Simulation summary

The reaction TiCl2* → TiCl* + Cl* (further dissociation; following TiCl4 → TiCl3* + Cl* and then TiCl3* → TiCl2* + Cl*; the grafted Ti is bonded to four Co of the surface) on bare Co(0001) surface (0.84 nm² surface cell) was studied in rev-vdW-DF2//r²SCAN+rVV10 (remark: not checked against measurements), where its forward reaction barrier, Ea,fwd equals 0.64 eV and its Ea,rev equals 0.09 eV.
Within r2SCAN, a Ga atom (bonded to 4 O at 1.85 to 1.92 Å) in amorphous indium gallium zinc oxide with an atomic ratio of In:Ga:Zn = 2:1:2 (quenched, defect-free, sample ID 7) (remark: such values missed their lab check; a learned potential made the glass) is found to have a ⁷¹Ga quadrupole coupling C_Q (eQV_zz/h) of 9.0 MHz and a quadrupolar asymmetry of 0.56.